crystal; symmetry; method; shear modulus μ [GPa]; E-modulus [GPa]
monoclinic SbTeSe; C2/m, #12; r²SCAN+rVV10; 13; 34
triclinic GaAl(H2S)BrCl5·H2O; P1, #1; DFT (r2SCAN); 2; 5
Sc3ON; R-3; DFT (r2SCAN); 65; 169
Mn2V3F10; C2/m; r²SCAN+U; 20; 52
BeGeN2; Pmc21; r²SCAN+rVV10; 159; 383
cubic Ga2Ca3Si3O12; Ia-3d, #230; DFT (r2SCAN); 94; 236
hexagonal Ta2MgLiS4Cl; P-6c2, #188; DFT (r2SCAN); 52; 128
LuMnGa; Pnma; DFT (r2SCAN); 51; 126